Q: What does MACE-MPA-0 (machine-learned potential) give for AsLuO3 (R3m, No. 160)?
A: The E_form is -2.62 eV/atom.

Task: estimate the PBEsol result for Pb3Cl4Br2 (P-3m1).
Answer: E_form -1.13 eV/atom

Q: What does PBEsol give for Ga5In3P7Sb (Pm, No. 6)?
A: The E_form is -0.22 eV/atom.

Q: What does r2SCAN give for Al6CoCu2Ir (P3m1, No. 156)?
A: The E_form is -0.53 eV/atom.

Task: estimate the PET-OMat-S (machine-learned potential) result for Co6PdRu (Pmm2, No. 25).
Answer: E_form 0.12 eV/atom

Q: What does SCAN+rVV10 give for TiTe3 (titanium tritelluride) (P4/mmm, No. 123)?
A: The E_form is -0.19 eV/atom.

Task: estimate the PBEsol result for BaSrIn4O8 (P1).
Answer: E_form -1.92 eV/atom

Q: What does BEEF-vdW give for Mn2NbZr2 (Immm, No. 71)?
A: The E_form is -0.07 eV/atom.

Q: What does r²SCAN+D3(BJ) give for AuBiSn (R-3m, No. 166)?
A: The E_form is -0.01 eV/atom.

Task: estimate the PBEsol result for MoGa (Pm-3m).
Answer: E_form 0.14 eV/atom

Task: estimate the PET-OMAD-S (machine-learned potential) result for Cd2Pb3S2Te3 (Cm, No. 8).
Answer: E_form -0.38 eV/atom

Task: estimate the BEEF-vdW result for Hf3N4Y (P6_3/mmc, No. 194).
Answer: E_form -1.69 eV/atom